First-principles data

| compound | system | theory | remark | result |
|---|---|---|---|---|
| amorphous indium gallium oxide with an atomic In:Ga ratio of 1:2 | O atom (bonded to 1 In and 2 Ga; 2.32 Å from the defect) at interstitial H (charge -1; as H on metal; nearest metals Ga at 1.6 Å, In at 2.1 Å, Ga at 2.8 Å, Ga at 2.8 Å and Ga at 2.8 Å) | r2SCAN | such values missed their lab check; a learned potential made the glass; usually not the lowest form at this charge | quadrupole coupling C_Q of ¹⁷O 4.85 MHz; field-gradient asymmetry η 0.48 |
| amorphous gallium zinc oxide with an atomic Ga:Zn ratio of 2:1 | O atom (bonded to 1 Ga and 2 Zn at 1.81 to 1.89 Å), pristine structure from quench run 6 | LAK on r2SCAN geometries | such values missed their lab check; a learned potential made the glass | quadrupole coupling C_Q of ¹⁷O 3.42 MHz |
| amorphous In-Ga-Zn oxide (In:Ga:Zn = 1:2:1) | O atom (bonded to 1 In and 2 Ga; 2.71 Å from the defect) at an O vacancy (charge +2; the missing O was bonded to 1 In and 2 Ga; nearest metals Ga at 2.0 Å, In at 2.4 Å, Ga at 3.0 Å, Ga at 3.1 Å and Ga at 3.2 Å) | r2SCAN | such values missed their lab check; a learned potential made the glass | quadrupole coupling C_Q of ¹⁷O 5.10 MHz; field-gradient asymmetry η 0.58 |
| amorphous In-Ga oxide (In:Ga = 1:1) | O atom (bonded to 2 In and 2 Ga; 3.17 Å from the defect) at an O vacancy with one H 3.2 Å away (charge -1; as H on metal; the missing O was bonded to 3 In and 1 Ga; the metals nearest to the vacant site are Ga at 1.7 Å, In at 1.8 Å, In at 2.5 Å, Ga at 3.6 Å and Ga at 3.7 Å) | LAK on r2SCAN geometries | such values missed their lab check; a learned potential made the glass; metals trap two of the electrons, and in HSE06 such forms are almost never as stable as charge +1 | quadrupole coupling C_Q of ¹⁷O 2.17 MHz |
| amorphous In-Ga oxide (In:Ga = 2:1) | O atom (bonded to 2 In and 2 Ga at 1.90 to 2.22 Å), defect-free, quenched sample 4 | r2SCAN with semicore states | such values missed their lab check; a learned potential made the glass | quadrupole coupling C_Q of ¹⁷O 1.45 MHz |
| amorphous multicomponent oxide with In, Ga and Zn cations in a mole ratio of 3:1:2 | O atom (bonded to 3 In and 1 Ga; 2.42 Å from the defect) at interstitial H (charge -1; as H on metal; nearest metals Ga at 1.7 Å, In at 1.9 Å, In at 2.3 Å, Zn at 3.2 Å and Ga at 3.5 Å) | r2SCAN | such values missed their lab check; a learned potential made the glass; usually not the lowest form at this charge | quadrupole coupling C_Q of ¹⁷O -1.55 MHz; field-gradient asymmetry η 0.71 |
| amorphous multicomponent oxide with In, Ga and Zn cations in a mole ratio of 1:3:6 | O atom (bonded to 1 Ga and 3 Zn; 3.42 Å from the defect) at interstitial H (charge +1; as a hydroxyl; nearest metals Zn at 2.5 Å, Zn at 2.5 Å, Zn at 2.6 Å, Ga at 3.1 Å and In at 3.6 Å) | LAK on r2SCAN geometries | such values missed their lab check; a learned potential made the glass; includes a lasting rearrangement of the glass; the sign means little, as η is near 1 | quadrupole coupling C_Q of ¹⁷O -2.38 MHz |
| amorphous indium gallium oxide with an atomic In:Ga ratio of 1:5 | O atom (bonded to 1 In and 2 Ga; 3.64 Å from the defect) (the lower in coupling of 2 such) at interstitial H (charge -1; as a hydroxyl; nearest metals Ga at 2.2 Å, In at 2.6 Å, Ga at 2.8 Å, Ga at 2.8 Å and Ga at 3.1 Å) | LAK on r2SCAN geometries | such values missed their lab check; a learned potential made the glass; metals trap two of the electrons, and in HSE06 such forms are almost never as stable as charge +1; includes a lasting rearrangement of the glass | quadrupole coupling C_Q of ¹⁷O 3.57 MHz |
| amorphous multicomponent oxide with In, Ga and Zn cations in a mole ratio of 2:1:3 | O atom (bonded to 1 Ga and 3 Zn; 3.48 Å from the defect) at an O vacancy (charge 0; the missing O was bonded to 2 In and 1 Zn; nearest metals Zn at 1.3 Å, In at 2.1 Å, In at 2.2 Å, Ga at 2.9 Å and Ga at 3.0 Å) | LAK on r2SCAN geometries | such values missed their lab check; a learned potential made the glass | quadrupole coupling C_Q of ¹⁷O -2.73 MHz |
| amorphous multicomponent oxide with In, Ga and Zn cations in a mole ratio of 1:3:2 | O atom (bonded to 2 Ga and 1 Zn; 2.73 Å from the defect) at interstitial H (charge -1; as a hydroxyl; nearest metals Ga at 2.4 Å, Zn at 2.4 Å, In at 2.7 Å, Ga at 3.0 Å and Ga at 3.0 Å) | r2SCAN | such values missed their lab check; a learned potential made the glass; metals trap two of the electrons, and in HSE06 such forms are almost never as stable as charge +1 | quadrupole coupling C_Q of ¹⁷O -4.46 MHz; field-gradient asymmetry η 0.77 |
| amorphous In-Zn oxide (In:Zn = 2:1) | O atom (bonded to 3 In and 1 Zn; to 2 In and 1 Zn without the defect; 3.00 Å from the defect) at an O vacancy holding one H (charge -1; as H on metal; the missing O was bonded to 3 In; nearest metals In at 1.9 Å, In at 2.0 Å, In at 2.7 Å, Zn at 3.0 Å and Zn at 3.1 Å) | LAK on r2SCAN geometries | such values missed their lab check; a learned potential made the glass; it may ionize in a larger cell; metals trap two of the electrons, and in HSE06 such forms are almost never as stable as charge +1 | quadrupole coupling C_Q of ¹⁷O 3.03 MHz |
| am-Ga2O3 | O atom (bonded to 2 Ga; 2.67 Å from the defect) at interstitial H (charge -1; as a hydroxyl; nearest metals Ga at 2.3 Å, Ga at 2.3 Å, Ga at 2.4 Å, Ga at 2.5 Å and Ga at 2.9 Å) | r2SCAN | such values missed their lab check; a learned potential made the glass; metals trap two of the electrons; includes a lasting rearrangement of the glass | quadrupole coupling C_Q of ¹⁷O -5.54 MHz; field-gradient asymmetry η 0.77 |
| amorphous indium zinc oxide with an atomic In:Zn ratio of 1:3 | O atom (bonded to 1 In and 3 Zn; 2.59 Å from the defect) at an O vacancy with one H 3.9 Å away (charge -1; as H on metal; the missing O was bonded to 1 In and 3 Zn; the metals nearest to the vacant site are Zn at 1.5 Å, Zn at 1.7 Å, Zn at 1.8 Å, Zn at 2.6 Å and Zn at 2.9 Å) | HSE06 on r2SCAN geometries | such values missed their lab check; a learned potential made the glass; metals trap two of the electrons, and in HSE06 such forms are almost never as stable as charge +1 | quadrupole coupling C_Q of ¹⁷O -2.46 MHz |
| amorphous In-Ga oxide (In:Ga = 3:1) | O atom (bonded to 3 In; to 4 In without the defect; 3.25 Å from the defect) at interstitial H (charge +1; as a hydroxyl; nearest metals In at 2.7 Å, In at 2.7 Å, In at 2.8 Å, Ga at 3.1 Å and In at 3.5 Å) | LAK on r2SCAN geometries | such values missed their lab check; a learned potential made the glass | quadrupole coupling C_Q of ¹⁷O 3.81 MHz |
| amorphous indium zinc oxide with an atomic In:Zn ratio of 5:1 | O atom (bonded to 3 In and 1 Zn at 2.09 to 2.32 Å), pristine structure from quench run 5 | r2SCAN with semicore states | such values missed their lab check; a learned potential made the glass | quadrupole coupling C_Q of ¹⁷O 1.60 MHz |
| amorphous multicomponent oxide with In, Ga and Zn cations in a mole ratio of 1:1:4 | O atom (bonded to 1 In and 3 Zn; 2.73 Å from the defect) at an O vacancy holding one H (charge -1; as H on metal; the missing O was bonded to 1 In and 3 Zn; nearest metals Zn at 1.7 Å, Zn at 1.9 Å, Zn at 2.0 Å, In at 2.4 Å and Zn at 3.6 Å) | HSE06 on r2SCAN geometries | such values missed their lab check; a learned potential made the glass; it may ionize in a larger cell; metals trap two of the electrons, and in HSE06 such forms are almost never as stable as charge +1; includes a lasting rearrangement of the glass | quadrupole coupling C_Q of ¹⁷O 4.03 MHz |